Simulation summary

r²SCAN+D3(BJ)-ATM run on anti-NiAs-type niobium(III) nitride, Pt substitutional on Nb (PtNb), 1-in-18 replacement finished: DOS near E_F (about ±0.4 eV) = 0.218 states/eV per atom
DFT-HSE06 run on monoclinic In2AlF6 in C2/m, O substitutional on F (OF) (2-fold site), with 4.17% oxygen finished: DOS near E_F (about ±0.4 eV) = 0.018 states/eV per atom